- amorphous InGaZnO4 quenched at 270 K/ps, Ga atom (bonded to 4 O; 3.49 Å from the defect) at an O vacancy (charge +2; the missing O was bonded to 2 In and 2 Zn; nearest metals In at 2.4 Å, Zn at 2.4 Å, In at 2.4 Å, Zn at 2.5 Å and Zn at 3.2 Å): LAK on r2SCAN geometries (remark: such values missed their lab check; a learned potential made the glass) C_Q (e²qQ/h) of ⁷¹Ga 21.7 MHz